Calculated properties

When Sc-doped polar orthorhombic HfO2 (Pca2₁) with Sc on 6.25% of cation sites and charge-compensating vacancies on 1.56% of O sites (polar-phase (001) in-plane lattice, ε∥ = -2%, this phase in its lowest-energy epitaxial orientation, single quasirandom Hf30Sc2O63 supercell) is calculated with DFT (PBEsol) (remark: not checked against measurements), the energy above the polar Pca2_1 film is -24.7 meV per formula unit.
When an As vacancy near the interface of Al2O3 on As-terminated In0.5Ga0.5As(001) (3.8 Å into the In0.5Ga0.5As from interface 1, the upper As-terminated (001) face of In0.5Ga0.5As against Al2O3, at a site bonded to 2 Ga + 2 In) is calculated with TASK (remark: one site in one model; a metastable level in HSE06; the defect moves or rebonds away from this site; includes a wider rearrangement of the stack; not converged with the cell's size; the same calculation in HSE06 missed its lab check), the thermodynamic charge transition level ε(-2/-3) referenced to the In0.5Ga0.5As valence band maximum is 0.11 eV.
When an O atom (neighbours Ga at 1.80 Å (which has 3 O), Ga at 1.90 Å (4 O), Ga at 1.92 Å (5 O); 2.82 Å from the defect) at an O vacancy holding one H (charge +1; as H on metal; the missing O was bonded to 3 Ga; nearest metals Ga at 1.7 Å, Ga at 1.8 Å, Ga at 2.6 Å, Ga at 3.3 Å and Ga at 3.4 Å) in amorphous Ga-Zn oxide (Ga:Zn = 5:1) is calculated with LAK on r²SCAN geometries (remark: such values missed their lab check; a learned potential made the glass; includes a lasting rearrangement of the glass), the C_Q (e²qQ/h) of ¹⁷O is 4.04 MHz and the asymmetry parameter η of the electric field gradient tensor is 0.39.
When the gas-phase dissociative electron attachment e⁻ + ScH(NEtMe)2 → Sc(NEtMe)2⁻ + H is calculated with ωB97M-V//ωB97X-D3(BJ) (remark: not checked against measurements), the thermodynamic threshold (T = 0 K) is 2.64 eV.
When the Pb_Si defect in beta-Si3N4 in P63/m (neutral defects, 1 × 10²⁰ cm⁻³, directionally averaged) is calculated with r²SCAN + T-matrix and Boltzmann transport (remark: this method missed its lab check; this method makes the pure crystal's conductivity far too high), the lattice contribution to thermal conductivity at 300 K including boundary scattering with Lb = 20 nm is 16.5 W m⁻¹ K⁻¹, the lattice contribution to thermal conductivity at 300 K including boundary scattering with Lb = 100 nm is 28.0 W m⁻¹ K⁻¹ and the lattice contribution to thermal conductivity at 300 K including boundary scattering with Lb = 1000 nm is 37.8 W m⁻¹ K⁻¹.
When the Fe_Ga–Li_i complex in beta-Ga2O3 (charge +1, spin 5/2, on the Ga site with 6 O at a mean 2.00 Å, about C1 symmetry, nucleus: Fe with 6 O at 1.94 to 2.15 Å, part of the defect and with the most spin) is calculated with PBEsol on HSE06 geometries, the ∫(ρ↑ − ρ↓) dV over the atom's Voronoi cell is 4.064 electrons.
We ran HISS on a Ge vacancy near the HfO2/Ge(001) interface (1.8 Å into the Ge from interface 1 (upper Ge(001) face against HfO2), 4 Ge-bonded site, EF at VBM(Ge), Ge reservoir) (remark: one site in one model; includes a wider rearrangement of the stack; not converged with the cell's size; not checked against measurements) and found that its formation energy for a defect charge of +1 is -1.27 eV, its formation energy for a defect charge of 0 is 1.13 eV, its formation energy for a defect charge of -1 is 1.40 eV, its formation energy for a defect charge of -2 is 2.02 eV, its formation energy for a defect charge of -3 is 4.55 eV and its formation energy for a defect charge of -4 is 5.99 eV.
When an N atom (bonded to 1 H at 1.01 Å and 2 Si at 1.72 to 1.73 Å; bonded to the added H; 0.4 Å into the amorphous Si3N4 from the interface) at interstitial H (charge 0; spin moment 1 μB; 0.3 Å into the Si from the interface) in a stack of Si3N4-on-silicon system with (001) substrate orientation is calculated with PBEsol ΔSCF on HSE06 geometries (remark: atoms' shifts narrowly missed their lab check; one small model of the interface; the mean of any spin-split line; the H stays a proton, with its electrons on the stack's own atoms), the N 1s binding energy shift with respect to the same atom without the defect is 0.21 eV.
When KNbO3 (perovskite) (coherently strained (110) film, biaxial ε∥ = +2%, P1 symmetry, referred to pseudocubic axes with b ≥ a) is calculated with DFT (PBEsol) (remark: not checked against measurements; functionals give different space groups; one mode may be slightly unstable), the lattice constant a is 4.013 angstrom, the lattice parameter b is 4.025 angstrom, the c-axis length is 4.085 angstrom, the V per formula unit is 65.94 Å^3, the average cation–anion–cation bond angle between linked octahedra is 170.5 ° and the largest departure of a unit-cell angle from 90° is 1.9 °.
We ran rev-vdW-DF2 with spin-orbit coupling on a 6-layer WS2 film with layer sequence AbA CaC AbA BcB CaC AbA (stacking sequence read from the bottom up, capital letters denote anions) (remark: not checked against measurements) and found that its difference in mean electrostatic potential at the atomic sites (layer 2 minus layer 1, counted from the bottom) is 67.9 mV, its difference in mean electrostatic potential at the atomic sites (layer 3 minus layer 2, counted from the bottom) is -60.1 mV, its difference in mean electrostatic potential at the atomic sites (layer 4 minus layer 3, counted from the bottom) is -60.7 mV, its difference in mean electrostatic potential at the atomic sites (layer 5 minus layer 4, counted from the bottom) is -60.8 mV and its difference in mean electrostatic potential at the atomic sites (layer 6 minus layer 5, counted from the bottom) is -68.5 mV.
We ran PBEsol ΔSCF on r²SCAN+rVV10 geometries on a C atom (in C3H7O; bonded to 3 H and C; one of 2 alike) of reacted Ti(OiPr)4 (split into C9H21O3Ti (on Mo and O) and C3H7O (on Mo)) on Mo(110), with half a layer of O in threefold hollows (2×1) (coverage 0.55 per nm²) (remark: not checked against measurements; other products may be lower) and found that its core-level C 1s binding-energy shift (relative to C bonded to 3 H and C in gaseous Ti(OiPr)4, after adding the adsorbate-free surface's work function) is -0.28 eV.
We ran rev-vdW-DF2 with HSE06 band edges on the Co_i defect in Al7BN8 in Cm (ordered alloy, chemical potentials referenced to the elemental phases) (remark: a lower state may be missing; not checked against measurements) and found that its defect formation enthalpy with the Fermi energy at midgap is 3.21 eV and its favored charge state for the Fermi level at the gap center is 0.00 e.